Calculated properties

Crystal	Space group	Theory	Result
Co₄NiAu	P4/mmm	DFT (r2SCAN)	C13 153.5 GPa; C33 215.5 GPa; C44 97.71 GPa; largest local spin magnetic moment μ_spin 1.994 μB; ν_VRH 0.321; polycrystalline longitudinal sound velocity 5.067 km s⁻¹
InB₄PSb₄	I4̄	DFT-PBEsol	C13 57.14 GPa; C33 173.5 GPa; C44 81.23 GPa; ν_VRH 0.208; hardness (Vickers, empirical estimate) 10.35 GPa; polycrystalline longitudinal sound velocity 5.561 km s⁻¹
ordered Mg₀.₂₅Zn₀.₇₅S₀.₂₅Te₀.₇₅	R3m	DFT-PBEsol	C13 33.23 GPa; C33 95.56 GPa; C44 18.06 GPa; ν_VRH 0.315; polycrystalline longitudinal sound velocity 3.981 km s⁻¹; polycrystalline transverse sound velocity 2.069 km s⁻¹
NbRuMo2	P4/mmm	hybrid DFT (HSE06)	C13 201.9 GPa; C33 402.9 GPa; C44 95.71 GPa; ν_VRH 0.337; polycrystalline longitudinal sound velocity 6.232 km s⁻¹; polycrystalline transverse sound velocity 3.093 km s⁻¹
La₂Rh	R3̄m	hybrid DFT (HSE06)	C13 19.80 GPa; C33 25.58 GPa; C44 13.55 GPa; ν_VRH 0.289; polycrystalline longitudinal sound velocity 2.702 km s⁻¹; polycrystalline transverse sound velocity 1.471 km s⁻¹
Ti₂AlSi	P4/mmm	DFT-PBEsol	C13 96.83 GPa; C33 226.5 GPa; C44 124.5 GPa; ν_VRH 0.248; polycrystalline longitudinal sound velocity 7.657 km s⁻¹; polycrystalline transverse sound velocity 4.429 km s⁻¹
ordered Cs₀.₅K₀.₅H	R3m	optB88-vdW	C13 3.95 GPa; C33 32.65 GPa; C44 7.62 GPa; ν_VRH 0.226; polycrystalline longitudinal sound velocity 2.986 km s⁻¹; polycrystalline transverse sound velocity 1.778 km s⁻¹
Mg₂YN	R3̄m	DFT-PBEsol	C13 20.64 GPa; C33 87.26 GPa; C44 13.40 GPa; ν_VRH 0.302; polycrystalline longitudinal sound velocity 5.213 km s⁻¹; polycrystalline transverse sound velocity 2.777 km s⁻¹